Calculated properties

## 1T-platinum ditelluride, substitutional Ti on the Pt site, 11.1% Ti
r²SCAN+rVV10 results
average DOS within approximately ±0.4 eV of the Fermi level: 0.358 states/eV per atom

## Ba2Pt5Ga4 (Fmmm)
r²SCAN+SOC results
average DOS within approximately ±0.4 eV of the Fermi level: 0.372 states/eV per atom